DFT results

According to B2GP-PLYP-D3(BJ)//ωB97X-D3(BJ), gaseous LaH(OEt)2 (name: diethoxohydridolanthanum) (remark: not checked against measurements) has a vertical ionization energy of 8.01 eV, an adiabatic ionization energy (the cation is rearranged) of 6.70 eV, a vertical electron affinity of 0.46 eV, an adiabatic electron affinity of 0.53 eV and an anion vertical detachment energy of 0.63 eV.